| compound | space group | method | result |
|---|---|---|---|
| Sr6SbAs2I3 | No. 12 | r²SCAN+rVV10 | mean atomic volume 36.7 Å3/atom |
| AuInSb | P3m1 | r²SCAN+rVV10 | maximum ρλ over the transport axes 9.12 ×10⁻¹⁶ Ω m² |
| C4H12Cu3Mo2N2O10 | No. 2 | r²SCAN+U+rVV10 | enthalpy of formation -0.80 eV per atom |
| C2H12B2N2 | No. 14 | DFT-HSE06 | calculated smallest valence-to-conduction band separation at the same k-point 7.74 eV; calculated Eg^SOC 7.61 eV |
| GdLu(PO4)2 | No. 119 | DFT-r2SCAN | average spin moment per Gd atom including induced moments 7 μ_B |
| SrY4Rh5 intermetallic | No. 123 | DFT-r2SCAN | DOS at the Fermi level 0.43 per eV per atom |
| NaZnSb | P4/nmm | DFT-r2SCAN | elastic shear modulus 15.1 GPa; elastic modulus (E) 39.5 GPa; ν 0.31; density ρ 4.80 g/cm^3; bulk modulus 34.2 GPa; universal anisotropy index A^U 1.4 |
| C14H14O2 | P-1 | r²SCAN+rVV10 | bulk modulus B 12 GPa |
| RaReN3 (radium rhenium nitride) | No. 15 | DFT-r2SCAN | calculated smallest valence-to-conduction band separation at the same k-point 2.11 eV; calculated Eg^SOC 1.83 eV |
| Sc4GaSiO | No. 63 | DFT-r2SCAN | elastic shear modulus 58.7 GPa; elastic modulus (E) 147 GPa; ν 0.25; density ρ 3.84 g/cm^3; bulk modulus 98.7 GPa; universal anisotropy index A^U 0.37 |
| La8O5N3 | No. 166 | DFT-r2SCAN | mean atomic volume 17.6 Å3/atom |
| Sc2Co3Ir intermetallic | No. 194 | DFT-r2SCAN | Fermi-level density of states g(EF) in the presence of SOC 0.52 per eV per atom; cohesive energy including spin-orbit coupling 5.20 eV per atom |